Computed values

[r²SCAN] monoclinic LaY5N6 (C2/m): frequency ω of the strongest infrared-active mode = 74 cm⁻¹, intensity of the strongest IR band = 8022 km/mol, total integrated IR intensity = 28215 km/mol, highest LO frequency of the IR-active modes = 540 cm⁻¹
[r²SCAN] orthorhombic Ba2BN2F (Pnma): frequency ω of the strongest infrared-active mode = 1696 cm⁻¹, intensity of the strongest IR band = 1243 km/mol, total integrated IR intensity = 4131 km/mol, highest LO frequency of the IR-active modes = 1737 cm⁻¹
[r²SCAN] rhombohedral HgCd2O3 (R-3m): frequency ω of the strongest infrared-active mode = 296 cm⁻¹, intensity of the strongest IR band = 862 km/mol, total integrated IR intensity = 3074 km/mol, highest LO frequency of the IR-active modes = 714 cm⁻¹
[r2SCAN+rVV10 and r2SCAN] trigonal MgZnTe2 (P3m1): frequency ω of the strongest infrared-active mode = 259 cm⁻¹, intensity of the strongest IR band = 309 km/mol, total integrated IR intensity = 810 km/mol, highest LO frequency of the IR-active modes = 295 cm⁻¹
[r2SCAN+rVV10 and r2SCAN] trigonal BaSr2As2 (P-3m1): frequency ω of the strongest infrared-active mode = 158 cm⁻¹, intensity of the strongest IR band = 599 km/mol, total integrated IR intensity = 1104 km/mol, highest LO frequency of the IR-active modes = 198 cm⁻¹
[r2SCAN+U and HSE06] garnet-type Na3Li3Fe2F12: frequency ω of the strongest infrared-active mode = 480 cm⁻¹, intensity of the strongest IR band = 2196 km/mol, total integrated IR intensity = 5232 km/mol, highest LO frequency of the IR-active modes = 630 cm⁻¹
[r²SCAN] orthorhombic HoCuS2 (Pnma): frequency ω of the strongest infrared-active mode = 194 cm⁻¹, intensity of the strongest IR band = 513 km/mol, total integrated IR intensity = 1446 km/mol, highest LO frequency of the IR-active modes = 370 cm⁻¹
[r²SCAN] rhombohedral NaSmS2 (R-3m): frequency ω of the strongest infrared-active mode = 179 cm⁻¹, intensity of the strongest IR band = 1239 km/mol, total integrated IR intensity = 1604 km/mol, highest LO frequency of the IR-active modes = 308 cm⁻¹
[r²SCAN] orthorhombic BaB4O7 (Pmn2_1): frequency ω of the strongest infrared-active mode = 748 cm⁻¹, intensity of the strongest IR band = 1696 km/mol, total integrated IR intensity = 12443 km/mol, highest LO frequency of the IR-active modes = 1346 cm⁻¹
[PBEsol+U] α-K2AgF4: frequency ω of the strongest infrared-active mode = 387 cm⁻¹, intensity of the strongest IR band = 287 km/mol, total integrated IR intensity = 1132 km/mol, highest LO frequency of the IR-active modes = 448 cm⁻¹
[PBEsol+U] rhombohedral CoTiO3 (R-3): frequency ω of the strongest infrared-active mode = 505 cm⁻¹, intensity of the strongest IR band = 1882 km/mol, total integrated IR intensity = 6135 km/mol, highest LO frequency of the IR-active modes = 727 cm⁻¹
[r2SCAN and HSE06] trigonal CaGeIrO6 (P-31c): frequency ω of the strongest infrared-active mode = 507 cm⁻¹, intensity of the strongest IR band = 3861 km/mol, total integrated IR intensity = 8150 km/mol, highest LO frequency of the IR-active modes = 722 cm⁻¹
[r²SCAN] monoclinic ScSnF7 (P2_1): frequency ω of the strongest infrared-active mode = 550 cm⁻¹, intensity of the strongest IR band = 498 km/mol, total integrated IR intensity = 3294 km/mol, highest LO frequency of the IR-active modes = 665 cm⁻¹
[r2SCAN+U and HSE06] orthorhombic Mg2FeO2(BO3) (Pbam): frequency ω of the strongest infrared-active mode = 1223 cm⁻¹, intensity of the strongest IR band = 1531 km/mol, total integrated IR intensity = 7195 km/mol, highest LO frequency of the IR-active modes = 1375 cm⁻¹
[r²SCAN] monoclinic CaMg5Se6 (C2/m): frequency ω of the strongest infrared-active mode = 163 cm⁻¹, intensity of the strongest IR band = 952 km/mol, total integrated IR intensity = 5247 km/mol, highest LO frequency of the IR-active modes = 323 cm⁻¹
[r²SCAN] Sr3Ga3SbSi2O14 (P321): frequency ω of the strongest infrared-active mode = 878 cm⁻¹, intensity of the strongest IR band = 2155 km/mol, total integrated IR intensity = 14005 km/mol, highest LO frequency of the IR-active modes = 1032 cm⁻¹
[r²SCAN] tetragonal PtTiO4 (I4_1md): frequency ω of the strongest infrared-active mode = 482 cm⁻¹, intensity of the strongest IR band = 1905 km/mol, total integrated IR intensity = 8202 km/mol, highest LO frequency of the IR-active modes = 779 cm⁻¹
[r2SCAN+U and HSE06] orthorhombic TlCrO3 (Pnma): frequency ω of the strongest infrared-active mode = 422 cm⁻¹, intensity of the strongest IR band = 748 km/mol, total integrated IR intensity = 4305 km/mol, highest LO frequency of the IR-active modes = 662 cm⁻¹
[r2SCAN+rVV10 and r2SCAN] tetragonal MgTe (P4_2/mnm): frequency ω of the strongest infrared-active mode = 229 cm⁻¹, intensity of the strongest IR band = 303 km/mol, total integrated IR intensity = 526 km/mol, highest LO frequency of the IR-active modes = 308 cm⁻¹ [lab value: MgTe (phase not stated): zone-centre LO phonon 292 cm⁻¹ (300 K, Raman spectroscopy)]
[r²SCAN] hexagonal Dy(OH)3 (P63/m): frequency ω of the strongest infrared-active mode = 148 cm⁻¹, intensity of the strongest IR band = 1320 km/mol, total integrated IR intensity = 2994 km/mol, highest LO frequency of the IR-active modes = 3803 cm⁻¹
[r²SCAN] orthorhombic Ag3PS4 (Pmn2_1): frequency ω of the strongest infrared-active mode = 503 cm⁻¹, intensity of the strongest IR band = 706 km/mol, total integrated IR intensity = 2196 km/mol, highest LO frequency of the IR-active modes = 539 cm⁻¹
[r2SCAN+rVV10 and r2SCAN] Ca2CdAs2 (Cmc21): frequency ω of the strongest infrared-active mode = 193 cm⁻¹, intensity of the strongest IR band = 371 km/mol, total integrated IR intensity = 1604 km/mol, highest LO frequency of the IR-active modes = 254 cm⁻¹
[r²SCAN] orthorhombic CaH4C4O6 (C222_1): frequency ω of the strongest infrared-active mode = 3254 cm⁻¹, intensity of the strongest IR band = 3238 km/mol, total integrated IR intensity = 10065 km/mol, highest LO frequency of the IR-active modes = 3321 cm⁻¹
[r²SCAN] monoclinic Al7BN8 (Cm): frequency ω of the strongest infrared-active mode = 732 cm⁻¹, intensity of the strongest IR band = 3012 km/mol, total integrated IR intensity = 17753 km/mol, highest LO frequency of the IR-active modes = 959 cm⁻¹
[r2SCAN+rVV10 and r2SCAN] orthorhombic SrBi2Ta2O9 (Cmc2_1): frequency ω of the strongest infrared-active mode = 605 cm⁻¹, intensity of the strongest IR band = 2908 km/mol, total integrated IR intensity = 21925 km/mol, highest LO frequency of the IR-active modes = 950 cm⁻¹
[r2SCAN+U and HSE06] tetragonal CrGeNbO6 (P4_2nm): frequency ω of the strongest infrared-active mode = 422 cm⁻¹, intensity of the strongest IR band = 2782 km/mol, total integrated IR intensity = 11668 km/mol, highest LO frequency of the IR-active modes = 823 cm⁻¹
[r²SCAN] trigonal In2TeO6 (P321): frequency ω of the strongest infrared-active mode = 457 cm⁻¹, intensity of the strongest IR band = 904 km/mol, total integrated IR intensity = 6151 km/mol, highest LO frequency of the IR-active modes = 757 cm⁻¹
[r²SCAN] rhombohedral SrAg6F8 (R-3): frequency ω of the strongest infrared-active mode = 211 cm⁻¹, intensity of the strongest IR band = 716 km/mol, total integrated IR intensity = 2573 km/mol, highest LO frequency of the IR-active modes = 364 cm⁻¹
[r2SCAN+rVV10 and r2SCAN] tetragonal Ca3SnTe4 (P4/mmm): frequency ω of the strongest infrared-active mode = 12 cm⁻¹, intensity of the strongest IR band = 1450 km/mol, total integrated IR intensity = 3363 km/mol, highest LO frequency of the IR-active modes = 210 cm⁻¹
[r2SCAN+U and HSE06] triclinic Pb3Fe2F12 (P-1): frequency ω of the strongest infrared-active mode = 460 cm⁻¹, intensity of the strongest IR band = 625 km/mol, total integrated IR intensity = 6211 km/mol, highest LO frequency of the IR-active modes = 594 cm⁻¹
[r2SCAN+rVV10 and r2SCAN] tetragonal KMgAs (P4/nmm): frequency ω of the strongest infrared-active mode = 227 cm⁻¹, intensity of the strongest IR band = 483 km/mol, total integrated IR intensity = 661 km/mol, highest LO frequency of the IR-active modes = 309 cm⁻¹
[r2SCAN+rVV10 and r2SCAN] rhombohedral CaAl6(SO4)4(OH)12 (R-3m): frequency ω of the strongest infrared-active mode = 1089 cm⁻¹, intensity of the strongest IR band = 8258 km/mol, total integrated IR intensity = 38497 km/mol, highest LO frequency of the IR-active modes = 3668 cm⁻¹